Simulation summary

[Ce(HO₂)₂(OH)(H₂O)₄] species in an aqueous medium, roughly square antiprismatic, doublet, ligand bound by 2 O and 1 OH, protonated at O and coordinated O; ligand, in any protonation state: peroxide / ωB97M-V/SMD//B3LYP-D4 with no outer waters / lowest Wiberg bond order from Ce to the ligand's O 0.51 / highest Wiberg bond order from Ce to the ligand's O 0.56 / Wiberg bond order from Ce to the ligand's OH 0.22 / Wiberg bond order from Ce to hydroxide 0.74 / lowest Wiberg bond order from Ce to water 0.22 / highest Wiberg bond order from Ce to water 0.25
aqueous [Ce(NO₃)(OH)(H₂O)₆]⁺ ion, distorted tricapped trigonal prismatic, doublet, ligand bound by 2 O; ligand, in any protonation state: nitrate / ωB97M-V/SMD//B3LYP-D4 with no outer waters / lowest Wiberg bond order from Ce to the ligand's O 0.17 / highest Wiberg bond order from Ce to the ligand's O 0.22 / Wiberg bond order from Ce to hydroxide 0.83 / lowest Wiberg bond order from Ce to water 0.24 / highest Wiberg bond order from Ce to water 0.28